DFT results

PBE run on β-InCl in Cmcm, neutral H interstitial, 24-atom cell finished: largest shift of a host atom = 2.256 Å
PBEsol run on ordered ScIn0.5Ga0.5O3 in R3, Ga_i^×, 40-atom cell finished: largest shift of a host atom = 1.589 Å
r2SCAN+D3(BJ) run on WTaS3Se in P3m1, Cu_i^×, 36-atom cell finished: largest shift of a host atom = 0.190 Å
PBE run on cubic KTaO3, Ta_i^×, 40-atom cell finished: largest shift of a host atom = 0.619 Å
PBEsol run on ordered Ga0.25Al0.75N in P3m1, Ga_i^×, under +3% of biaxial strain in the (0001) plane, 32-atom cell finished: largest shift of a host atom = 0.860 Å
r2SCAN run on wurtzite AlN in P63mc, neutral Al interstitial, 48-atom cell finished: largest shift of a host atom = 0.906 Å
PBE run on ordered InP0.5As0.5 in P-4m2, In_i^×, 32-atom cell finished: largest shift of a host atom = 0.314 Å
PBEsol run on Sc3In4GaBAl3N12 in P3, V_N^× (site 1 of 8), 24-atom cell finished: largest shift of a host atom = 0.511 Å
PBE run on MoN in P6_3/mmc, H_i^×, 32-atom cell finished: largest shift of a host atom = 0.093 Å
PBE run on PdNiSi2 in P2_1/m, Ni_i^×, 32-atom cell finished: largest shift of a host atom = 0.231 Å
r2SCAN run on HfZr2CN2 in P3m1, H_i^×, 24-atom cell finished: largest shift of a host atom = 0.102 Å
r2SCAN run on Pb3SSeTe in P3m1, neutral Cu interstitial, 24-atom cell finished: largest shift of a host atom = 0.195 Å
r2SCAN run on CuInSe2 in P-4m2, neutral Cu interstitial, 32-atom cell finished: largest shift of a host atom = 0.199 Å
PBEsol run on YGe2NbO8 in I-4, O_i^×, 24-atom cell finished: largest shift of a host atom = 0.537 Å
r2SCAN run on ScAgGe in P31m, Ag_i^×, 27-atom cell finished: largest shift of a host atom = 1.270 Å
r2SCAN run on cubic SrF2 in Fm-3m, Li_i^×, 24-atom cell finished: largest shift of a host atom = 0.155 Å
PBE run on Hf5Al2C3 in R-3m, Hf_i^×, 30-atom cell finished: largest shift of a host atom = 2.545 Å
r2SCAN run on ordered SnGe0.5Si1.5N4 in Pm, H_i^×, 28-atom cell finished: largest shift of a host atom = 0.521 Å
PBE run on Sb2SeTe2 in P1, Se_i^×, 30-atom cell finished: largest shift of a host atom = 1.043 Å
PBE run on Ba4Ti2PtO10 in Cmce, Li_i^×, 34-atom cell finished: largest shift of a host atom = 0.551 Å
PBEsol run on In3AsSb2 in I-4m2, Sb_i^×, 30-atom cell finished: largest shift of a host atom = 1.513 Å
PBE run on ordered Ge0.5Si0.5O2 in Cmmm, H_i^×, 24-atom cell finished: largest shift of a host atom = 0.193 Å
PBE run on La5Bi3 in P6_3/mcm, La_i^×, 32-atom cell finished: largest shift of a host atom = 2.706 Å
PBE+D3(BJ) run on ordered MoSe1.5Te0.5 in P3m1, Li_i^×, 24-atom cell finished: largest shift of a host atom = 0.097 Å
LDA run on TiTaAl6 in Cmmm, N_i^×, 32-atom cell finished: largest shift of a host atom = 0.103 Å
PBE run on cubic BAs, As_i^×, 32-atom cell finished: largest shift of a host atom = 1.107 Å
PBE+D3(BJ) run on 1T-HfS2 in P-3m1, S_i^×, under -1% of biaxial strain in the (0001) plane, 27-atom cell finished: largest shift of a host atom = 1.048 Å
PBE run on SrAu2 in P6/mmm, neutral Au interstitial, 36-atom cell finished: largest shift of a host atom = 1.296 Å
PBE run on PbSnSe2 in P4/nmm, H_i^×, 32-atom cell finished: largest shift of a host atom = 0.315 Å
r2SCAN run on GaAl2N3 in P-3m1, N_i^×, 24-atom cell finished: largest shift of a host atom = 0.581 Å
PBE+D3(BJ) run on HfSnS2Se2 in P2/m, neutral Sn interstitial, 24-atom cell finished: largest shift of a host atom = 0.447 Å
PBEsol run on TiNbC in P3m1, N_i^×, 27-atom cell finished: largest shift of a host atom = 0.185 Å